Computed values

With r2SCAN+rVV10, we obtain for a surface Mo atom (bonded to O and 10 Mo, and to O of the adsorbate; 1.1 Å below the adsorbate-free surface's top heavy atom) beside intact adsorbed Mo(CO)6 on Mo(110), with half a layer of O in threefold hollows (2×1) (coverage 0.89 per nm²) (remark: at best metastable, as a reacted form is lower) a r(Mo-O) of 2.05 angstrom, a smallest bonded Mo–Mo distance of 2.61 angstrom, a longest Mo–Mo bond length of 3.21 angstrom and a d(Mo–O_ads) of 2.40 angstrom.